Simulation summary

Q: What does PBE+D3(BJ) give for ordered SbSBr₀.₂₅I₀.₇₅ [Pm] (-0.5% uniaxial deformation along [001])?
A: The effective mass of electrons is 0.35 mₑ.

Q: What does GGA-PBEsol give for InGaAlAs₃ [Cm] (+0.5% uniaxial deformation along [001])?
A: The effective mass of electrons is 0.04 mₑ.

Q: What does DFT-LDA give for orthorhombic ZnSiN₂ [Pna2₁]?
A: The effective mass of electrons is 0.38 mₑ.

Task: estimate the GGA-PBEsol result for ordered Hf₀.₇₅Zr₀.₂₅O₂ [I-42m] ((100) biaxial strain, ε = +2.4%).
Answer: effective mass of electrons 1.37 mₑ

Task: estimate the GGA-PBEsol result for RuIn₃ [P4₂/mnm] (+3% strain along [001], no Poisson relaxation) (remark: doubtful: the gap is so narrow that the bands may be inverted).
Answer: effective mass of electrons 0.64 mₑ

Task: estimate the rev-vdW-DF2 result for ordered Ge₀.₅Si₂.₅N₄ [Pm].
Answer: effective mass of electrons 0.46 mₑ

Q: What does DFT-LDA give for SnGeSiS₆ [Cc]?
A: The effective mass of electrons is 0.45 mₑ.

Q: What does GGA-PBEsol give for ordered Mg₀.₂₅Zn₀.₇₅O [Pm] ((010) in-plane biaxial strain of +1.5%, no out-of-plane cell relaxation)?
A: The effective mass of electrons is 0.18 mₑ.

Q: What does GGA-PBEsol give for LuScSi₂O₇ [C2] ((010) biaxial strain, ε = -1.6%) (remark: doubtful: the differences between the cells may be largely numerical noise or rounding)?
A: The effective mass of electrons is 2.10 mₑ.

Q: What does GGA-PBE give for 4H-SiC [P6₃mc] ((10-10) in-plane biaxial strain of -1.5%, no out-of-plane cell relaxation)?
A: The effective mass of electrons is 0.35 mₑ.
As measured, unstrained SiC (4H, P63mc) has an electron mass of 0.36 m_e (conductivity).

Task: estimate the GGA-PBEsol result for a two-dimensional crystal of ordered SnS₀.₅Se₁.₅ (remark: doubtful).
Answer: effective mass of electrons 0.32 mₑ

Q: What does GGA-PBEsol give for SrAl₂ZrO₆ [P4/mmm]?
A: The effective mass of electrons is 0.60 mₑ.

Q: What does TASK give for Sn3Zn5Se7Te [Pm]?
A: The effective mass of electrons is 0.56 mₑ.

Q: What does r²SCAN+D4 give for ordered InSe₀.₂₅S₀.₇₅ [P1] ((001) biaxial strain, ε = -0.75%)?
A: The effective mass of electrons is 0.30 mₑ.

Q: What does GGA-PBEsol give for YTaO₄ [P2₁] (under +3.38% shear between [001] and [010])?
A: The effective mass of electrons is 1.40 mₑ.

Task: estimate the GGA-PBEsol result for HgZn3Se2Te2 [Pmm2] (+0.5% uniaxial strain along [100]) (remark: doubtful: the gap is so narrow that the bands may be inverted).
Answer: effective mass of electrons 0.04 mₑ